crystal	symmetry	method	remark	magnetic moment per atom [μB per atom]
rhombohedral CsGe4(SeH)3Se7	R3, rhombohedral	r²SCAN+rVV10	-	0.0
monoclinic ZrCl2	C2/m, monoclinic	r²SCAN+rVV10	-	0.0
cubic AgNbO3	-	DFT-HSE06	-	0.0
orthorhombic Ba2NiTiO5	Pmmm, orthorhombic	r²SCAN+rVV10	the magnetic order is undecided	0.0
orthorhombic YMgSn	Pnma, orthorhombic	DFT-r2SCAN	-	0.2
orthorhombic CdBeSi2O6	C222, orthorhombic	DFT-r2SCAN	-	0.0
cubic GeSb	Fm-3m, cubic	DFT-PBEsol	-	0.0
tetragonal MgBe2B2C	I4/mmm, tetragonal	DFT-r2SCAN	-	0.0
rhombohedral SrTeO3	R3c, rhombohedral	DFT-r2SCAN	-	0.0
trigonal NaLiZn2Bi2	P-3m1, trigonal	DFT-r2SCAN	-	0.0
Hg3ZnS2Cl4	P63mc	DFT-r2SCAN	-	0.0
Cs2Ag2Cd	R-3m	DFT-r2SCAN	-	0.0
Li5Sc2TaO8	C2	DFT-r2SCAN	-	0.0
tetragonal NaCu2P	P4/nmm, tetragonal	DFT-r2SCAN	-	0.0
hexagonal Nb4SnSiC2	P-6m2, hexagonal	DFT-r2SCAN	-	0.0
trigonal Ag4PbSeI4	P3m1, trigonal	DFT-r2SCAN	-	0.0
orthorhombic ThRuP	Pnma, orthorhombic	DFT-r2SCAN	-	0.0
tetragonal Lu2Ge2O7	-	DFT-r2SCAN	-	0.0
tetragonal BaPb2S3	I4/mmm, tetragonal	DFT-HSE06	-	0.0
monoclinic Sn2SiF8	C2, monoclinic	rev-vdW-DF2	-	0.0
tetragonal Li4LaBi3	P4/mmm, tetragonal	DFT-PBE	-	0.0
antiperovskite La3InC	-	DFT-r2SCAN	-	0.0
rhombohedral Hg2TaS2	R-3m, rhombohedral	vdW-DF-cx	-	0.0
antiferroelectric PbZrO3	-	DFT-r2SCAN	-	0.0